the reaction HCOOH* → CHOH* + O* on Ru(10-15) precovered with 1.8 PhEt per nm², 1.69 nm² cell, PhEt: ethylbenzene; r2SCAN+rVV10//rev-vdW-DF2 (remark: not checked against measurements; an adsorbed state may be short-lived); reaction energy with each species adsorbed separately: -0.72 eV
diamond-cubic germanium (space group No. 227), sulfur-antimony pair (S_Ge–Sb_Ge), at the measured lattice, charge +1, atom: S with 3 Ge at 2.39 Å, part of the defect; HSE06 ΔSCF on r2SCAN geometries (remark: such values missed their lab check, which had only other elements; one k-point can split like atoms by about 0.3 eV); S 2p core-level binding energy shift relative to substitutional S on the Ge site in charge state 0: 0.15 eV
m-hafnium(IV) oxide, calcium-hydrogen pair (Ca_Hf–H_i), spin-polarized, total moment 1 μB at charge state +2 and 0 μB at charge state +1; hybrid DFT (HSE06) (remark: the same atoms are lower as another defect; such values missed their lab check); energy of the effective phonon mode at charge +2, 1D configuration coordinate for the +2/+1 transition: 25 meV; structural relaxation energy of the q = +1 state from the atomic positions of the q = +2 state: 1.28 eV; Huang–Rhys factor on the q = +1 potential energy surface, starting from the q = +2 structure: 38; energy of the effective phonon mode at charge +1, 1D configuration coordinate for the +2/+1 transition: 29 meV; 0 K emission peak width (FWHM) for capture of a CBM electron by the +2 charge state: 0.54 eV
Ni(CH3C(O)CHC(CH2)O)(acac) adsorbed on Al-terminated Ni2Al3(10-11), acac: acetylacetonate; RPBE//rev-vdW-DF2 (remark: the same calculation in rev-vdW-DF2 missed its lab check); formation energy relative to Ni(s), CH4(g), H2O(g) and H2(g): 9.91 eV
anatase TiO2 (space group I41/amd), Sc on Ti's site, charge 0, spin 1/2, about C2v symmetry, nucleus: Sc with 6 O at 2.03 to 2.24 Å, part of the defect, 2.24 Å from the atom with the most spin; DD-PBE0 on HSE06 geometries (remark: not checked against measurements; a lower, rearranged state exists); e²qQ/h of ⁴⁵Sc: -12.6 MHz
cubic Y2O3 (space group Ia-3), Ge on Y's site next to Si on Y's site, charge 0, C1 symmetry, local vibrational mode: the highest of 4, mainly a stretch of O-Si; DFT (r2SCAN) (remark: its lab check passed, but had no case like this); ²⁸Si→³⁰Si isotope shift of the harmonic frequency for the defect's Si atom: -12.3 cm^-1; change in harmonic vibrational frequency on ¹⁸O labelling of one ¹⁶O lying 1.65 Å from the Si of the defect: -22.3 cm^-1
In-Ga-O in the amorphous phase (In:Ga at. ratio 2:1), Ga atom (bonded to 4 O; to 5 O without the defect; 2.59 Å from the defect) at an O vacancy (charge +2; the missing O was bonded to 1 In and 2 Ga; nearest metals Ga at 2.6 Å, In at 2.7 Å, In at 2.9 Å, Ga at 2.9 Å and Ga at 3.5 Å); DFT (r2SCAN) (remark: not checked against measurements; a learned potential made the glass; includes a lasting rearrangement of the glass; without the cell's charged background, about 0.2 eV higher per unit of positive charge; with the core hole its sign may differ); Ga 1s BE shift (initial state only) vs. mean Ga BE of the defect-free film: 0.06 eV; ΔEB(Ga 1s, initial state) with respect to the same site in the defect-free cell: 0.07 eV
Ru-substituting W at the [001] symmetric tilt Σ5 (210) grain boundary in CsCl-type RuAl, one solute per 1.19 nm² of boundary area; RPBE (remark: not checked against measurements); Rice-Wang change in work of separation per solute atom, solute at its most stable site on either fracture surface (negative if embrittling): -0.41 eV
amorphous SiO2 on β-Ga2O3(001), mean line of the regular O atoms inside the amorphous SiO2 in a stack; PBEsol ΔSCF on HSE06 geometries (remark: one small model of the interface; includes this model's interface dipole); core-level O 1s binding energy (from the valence band maximum of β-Ga2O3, calibrated to one measured line): 529.94 eV
bare h-La2O3(0001), surface O atom (bonded to 3 La, and to B of the adsorbate; 0.1 Å above the adsorbate-free surface's top heavy atom) beside reacted B2H6 (rearranged), surface concentration Γ = 0.83 nm⁻²; PBEsol ΔSCF on r2SCAN+rVV10 geometries (remark: its lab check passed, but had no case like this; other products may be lower; a little less sure, as it converged slowly); EB(O 1s) (adsorbate-free surface E_vac = 0, calibrated to one experimental line): 535.07 eV
GaAs(100)-(2×2), ending in As dimers with one H each, recoil ejection of H from the surface, H recoil perpendicular to and away from the surface, outermost site, 1 H–As surface bond, cell area 1.28 nm², 0 K; DFT (r2SCAN) (remark: not checked against measurements); vertical dissociation energy for removing a neutral hydrogen atom at fixed geometry: 3.11 eV
reaction of SiF4 with (CH3)2NNH2 to form SiF3NHN(CH3)2 and HF in the gas phase; r2SCAN-D4//ωB97X-D3(BJ) (remark: the same calculation in ωB97M-V missed its lab check on activation energies); Δ‡H at 298 K (singlet PES, referenced to separated reactants): 91.1 kJ/mol